Calculations on a single Br atom on suspended graphene containing a 21.8° pentagon-heptagon tilt grain boundary (where it lands) with r2SCAN+rVV10 yield a guest–midplane distance of 3.00 angstrom, a Bader charge on Br of -0.49 e, a magnetic moment of Br inside the projector-augmented-wave sphere of 0.27 μB, a nearest-neighbor distance from guest Br to sheet C of 3.02 angstrom and a largest shift in position of a sheet atom of 0.06 angstrom.
Calculations on an isolated Mn atom on suspended defect-free single-layer 2H-WSe₂, strained 6% biaxially in tension (where it lands) with r2SCAN+rVV10 (remark: this method missed its lab check) yield a distance of the atom from the monolayer mid-plane of 3.24 angstrom.
With r2SCAN+rVV10, we obtain for one H atom on free-standing graphene with a six-atom hole (one ring) whose 6 rim atoms each carry one H (at the transition state for passing through) (remark: changing places with one of the sheet's atoms may be far easier; changing places with one of the sheet's atoms is probably far easier) a guest–midplane distance of 0.01 angstrom, a Bader charge on H of 0.01 e, a magnetic moment of H inside the projector-augmented-wave sphere of 0.37 μB, a shortest distance from the guest H to the sheet's H of 1.81 Å, a largest shift in position of a sheet atom of 0.02 angstrom and a ΔE_def of the membrane of 0.00 eV.
With r2SCAN+rVV10, we obtain for one Cs atom on free-standing monolayer 1T-HfSe2 with two Se vacancies, one in each face and as close as they can be (at the transition state for passing through) a distance of the atom from the monolayer mid-plane of 0.08 angstrom, a Bader charge of Cs of 0.72 e, a minimum Cs–Se distance of 3.29 angstrom, a minimum Cs–Hf distance of 3.43 angstrom and an energy penalty for distorting the sheet of 2.24 eV.
With r2SCAN+rVV10, we obtain for one Cl atom on free-standing graphene with a divacancy whose 4 rim atoms are replaced by N and O in turn (at the transition state for passing through) (remark: bonds of the sheet break open) a guest–midplane distance of 1.96 angstrom, a Bader charge on Cl of -0.11 e, a magnetic moment of Cl inside the projector-augmented-wave sphere of 0.01 μB, a nearest-neighbor distance from guest Cl to sheet C of 1.71 angstrom, a largest shift in position of a sheet atom of 2.35 angstrom and a ΔE_def of the membrane of 4.66 eV.
With r2SCAN+rVV10, we obtain for one Zr atom on free-standing monolayer 1T-PtS2 with two S vacancies, one in each face and as close as they can be (at the transition state for passing through) a distance of the atom from the monolayer mid-plane of 1.41 angstrom, a Bader charge of Zr of 1.81 e, an atomic moment of zirconium by Hirshfeld analysis of 0.00 μB, a M_tot of 0.0 μB, a minimum Zr–Pt distance of 2.44 angstrom and a minimum Zr–S distance of 2.92 angstrom.